Q: What does ωB97M-V//ωB97X-D3(BJ) give for the complex of PtClI(CO)2 with AlClI2 formed when PtCl2(CO)2 and AlI3 exchange ligands in the gas phase (calculated as a singlet) (remark: not checked against measurements)?
A: The ΔH(298 K) relative to separated reactants is -149.1 kJ/mol.

Task: estimate the scalar-relativistic LDA result for an isolated pair of neutral K and Zr atoms (lowest electronic state found, relative to the separate atoms) (remark: not checked against measurements).
Answer: potential energy of interaction with the atoms 0.6 Å apart 796.1 eV, potential energy of interaction with the atoms 0.7 Å apart 493.6 eV, potential energy of interaction with the atoms 0.8 Å apart 313.7 eV, potential energy of interaction with the atoms 0.9 Å apart 199.7 eV, potential energy of interaction with the atoms 1 Å apart 129.7 eV and potential energy of interaction with the atoms 1.1 Å apart 86.50 eV

Task: estimate the rev-vdW-DF2 result for adsorbed AlFI2 on Al/Co-terminated CoAl(110) (remark: this method missed its lab check; an adsorbate has partly split; some starts fell apart, so it may be short-lived).
Answer: adsorption energy ΔE_ads (exothermic negative) -3.51 eV and formation energy relative to Al(s), HF(g), HI(g) and H2(g) -6.55 eV

Q: What does scalar-relativistic Hartree-Fock give for an isolated pair of neutral Ag and Re atoms (lowest electronic state found, relative to the separate atoms) (remark: not checked against measurements)?
A: The potential energy of interaction with the atoms 0.9 Å apart is 420.6 eV and the potential energy of interaction with the atoms 1 Å apart is 258.5 eV.

Q: What does ωB97M-V//ωB97X-D3(BJ) give for gaseous ReO2Me (name: methyldioxorhenium)?
A: The vertical ionisation energy (VIE) is 9.35 eV.

Task: estimate the RPBE//r2SCAN+rVV10 result for monolayer MoS2 with 0.7 O per nm² adsorbed (1.40 nm² surface cell).
Answer: vacuum-level shift ΔE_vac from the unmodified surface, with the slab-interior potential as reference 0.27 eV

Q: What does scalar-relativistic r2SCAN give for the isolated neutral Sr–Ta diatomic system (energies in the center-of-mass system, collision at zero impact parameter, lowest state found) (remark: not checked against measurements; lacks spin-orbit coupling, which matters here)?
A: The turning-point distance for a collision energy of 1 eV is 2.147 Å, the turning-point distance for a collision energy of 3 eV is 1.975 Å, the turning-point distance for a collision energy of 10 eV is 1.727 Å, the turning-point distance for a collision energy of 30 eV is 1.473 Å and the turning-point distance for a collision energy of 100 eV is 1.185 Å.

Task: estimate the vdW-DF2 result for Pt(MeCp)Me3 adsorbed on bare TiN(100) (associative (non-dissociative) adsorption at 0.86 nm⁻²) (remark: partly dissociated, with a bond stretched by over 18%).
Answer: shortest bond length between an Pt atom of the adsorbate and an Ti atom of the surface 2.42 Å

Q: What does HSE06 on r2SCAN geometries give for a Ga atom (bonded to 4 O; 3.39 Å from the defect) at an O vacancy (charge +2; the missing O was bonded to 2 In and 2 Zn; nearest metals In at 2.0 Å, Zn at 2.2 Å, Zn at 2.3 Å, Ga at 3.4 Å and Ga at 3.8 Å) in amorphous InGaZnO4 of low density (5.24 g/cm³) (remark: such values missed their lab check; a learned potential made the glass; includes a lasting rearrangement of the glass)?
A: The ⁷¹Ga C_Q is 25.9 MHz.

Task: estimate the optB88-vdW//rev-vdW-DF2 result for tailed-C7 adsorbed on Rh(111) (tailed-C7: a ring of six bare carbon atoms with a seventh on it) (remark: the same calculation in rev-vdW-DF2 missed its lab check).
Answer: formation energy w.r.t. CH4(g) + H2(g) 13.33 eV

Q: What does RPBE give for a native Al interstitial in Al3 Li1 in #221 (remark: not checked against measurements; its lowest form is Al on Li's site plus Li interstitial)?
A: The E_f,eff (300 °C, stoichiometric composition) is 2.19 eV and the binding energy (Al on Li's site and Li interstitial, positive if bound) is 0.02 eV.

Q: What does ωB97M-V//ωB97X-D3(BJ) give for the reaction TeOF⁺(g) → TeO(g) + F⁺(g) (remark: not checked against measurements)?
A: The D(0 K) is 11.66 eV.

Q: What does r2SCAN+rVV10 give for WO2Cl2 adsorbed on the hydroxylated α-Al2O3 (0001) surface (15.3 bridging OH nm⁻²) (associative (non-dissociative) adsorption at 0.73 nm⁻²) (remark: a bond of the surface opens)?
A: The net Bader charge of the adsorbate is -0.18 e and the adsorption-induced vacuum level shift is 1.21 eV.

Task: estimate the transition-state theory on HSE06-D3(BJ)//r2SCAN+rVV10 result for the reaction H* + H* → H2(g) (recombinative desorption) at neighbouring atoms of two dimers in one row (Ge-H and Ge-H) on Ge(001)-(2×1)-H surface with the in-plane lattice strained −3.0% from its unstrained value (2.41 nm² surface cell) (remark: r2SCAN+rVV10 missed its lab check on barriers).
Answer: log10 of k in 1/s for the activated step at a temperature of 300 °C -0.3, log10 of k in 1/s for the activated step at a temperature of 400 °C 1.9 and log10 of k in 1/s for the activated step at a temperature of 500 °C 3.6

Q: What does r2SCAN-D4//ωB97X-D3(BJ) give for the metathesis reaction CuCl + AlH(CH3)2 → CuH + Al(CH3)2Cl in the gas phase (remark: not checked against measurements)?
A: The ΔH_rxn at 298 K is -64.9 kJ/mol.

Q: What does ωB97M-V/SMD//B3LYP-D4 give for the oxidation of the Si–Si bond in the silicon cluster model SiH(SiH3)(OH)–SiH3 by aqueous peracetic acid (extra explicit H2O: 3, etchant: 1 mol/L, reaction type: multistep oxidation) (remark: this method missed its lab check; the change with temperature is unreliable)?
A: The ΔG‡(80 °C, largest rise from reactants or any earlier minimum) is 95.7 kJ/mol and the log10 k (Eyring, per bond, k in s⁻¹, 80 °C, 1 M etchant) is -1.3.